compound  case  functional  remark  Bader atomic charge Q(He) [e]  max. glass-atom displacement [angstrom]  E_strain (glass) [eV]
a-SiOₓ (x = 1.75, Si₄₀O₇₀ model)  one He atom, at one cell's bottleneck, in a ring of 7 Si and 7 O atoms, centred 2.07 Å from the nearest atom of the undisturbed glass, closest contact He to O 2.28 Å, at the transition state  r2SCAN+rVV10  the glass is a bond-switching model  -0.02  0.27  0.10